Ni₃CaSe₄ [C2/m] by r²SCAN → formation energy from the elements -0.68 eV atom⁻¹
ScSi₂O₆ [C2/m] by r²SCAN → net magnetic moment μ 0.00 Bohr magnetons per atom
low-temperature phase BiMn [P6₃/mmc] by r²SCAN → formation energy from the elements -0.04 eV atom⁻¹; vs measured: formation enthalpy -20.1 kJ/mol (NiAs type, 298 K)
Mn₃SrO₄ [P4̄3m] by r²SCAN+U → volume per atom 14.9 Å³ per atom